Within r²SCAN, LiBa2AgP2 [P-6m2] is found to have an average volume per atom of 26 Å³ per atom.

Within HISS+SOC, L12 SnPt₃ [Pm-3m, cubic] (ε_biax = +1% in the (111) plane) is found to have an average DOS within approximately ±0.2 eV of the Fermi level of 0.259 states/eV per atom, an average band velocity magnitude at EF of 2.880 10⁵ m/s, an energy difference ΔE with respect to the unstrained lattice of 3.299 meV atom⁻¹ and a mean biaxial stress (tension positive) of 3.219 GPa.

Within r2SCAN+rVV10, Zn₇BeS₅Se₃ [P3m1, trigonal] is found to have a formation enthalpy of -1.0 eV atom⁻¹.

Within rMGGAC, LaSF [P-6m2] is found to have a theoretical lowest direct bandgap of 2.261 eV. In the lab, LaSF (tetragonal, PbFCl type, P4/nmm) shows an optical gap of 3.0 eV (diffuse reflectance).

Ti₃S [Cmcm, orthorhombic] was studied in GGA-PBEsol, where its bulk modulus B0 equals 153 GPa.

Hf₂CN₄ [P-3m1, trigonal] (-2% axial strain in the [0001] direction) was studied in r²SCAN, where its average volume per atom equals 12 Å³ per atom.

Within WC, Ga2ZnSnN4 [Pm] (remark: doubtful: it includes the strain energy of another functional's geometry) is found to have a formation enthalpy of -0.2 eV atom⁻¹.

Within r²SCAN, ordered Si₀.₇₅Ge₀.₂₅ [C2/m, monoclinic] is found to have a unit-cell parameter a of 14.44 Å, a lattice parameter b of 3.870 Å, a lattice constant c of 6.696 Å, a volumetric mass density of 3.143 g/cm^3, a mean nearest-neighbor separation of 2.362 Å and a cell angle beta (conventional cell) of 117.6 deg.